First-principles data

At the r2SCAN level, Ga27As26N (P1) shows a shear modulus of 49 GPa and a Young's modulus of 120 GPa.
At the r2SCAN level, Mn7Si12 (I4122) shows a shear modulus of 143 GPa and a Young's modulus of 335 GPa.
According to r2SCAN, Ni5As3 (C2/c) has a shear modulus of 45 GPa and a Young's modulus of 122 GPa.
At the r2SCAN level, Ni6B5 (Pnma) shows a shear modulus of 111 GPa and a Young's modulus of 293 GPa.
At the r2SCAN level, Cs4Li4Cu2Ga2Se5S3 (C2) shows a shear modulus of 17 GPa and a Young's modulus of 42 GPa.
According to r2SCAN+rVV10, KCa7GaSn6Te7O42 (P1) has a shear modulus of 48 GPa and a Young's modulus of 126 GPa.
At the r2SCAN level, NiPt2 (P-3m1) shows a shear modulus of 92 GPa and a Young's modulus of 243 GPa.
According to r2SCAN, Be2GeSiAs4 (I-4) has a shear modulus of 61 GPa and a Young's modulus of 142 GPa.
At the r2SCAN+rVV10 level, Ba2HfTe4 (Pbam) shows a shear modulus of 19 GPa and a Young's modulus of 47 GPa.
According to r2SCAN+rVV10, CdZn3O4 (Pmn21) has a shear modulus of 31 GPa and a Young's modulus of 88 GPa.
At the r2SCAN level, MgCoSi (Pnma) shows a shear modulus of 66 GPa and a Young's modulus of 169 GPa.
At the r2SCAN level, Zr4Ru3Ag2 (I4/mmm) shows a shear modulus of 49 GPa and a Young's modulus of 133 GPa.